Crystal  Functional  Work function [eV]
full-Heusler Co2MnSn (110) surface  PBEsol  4.59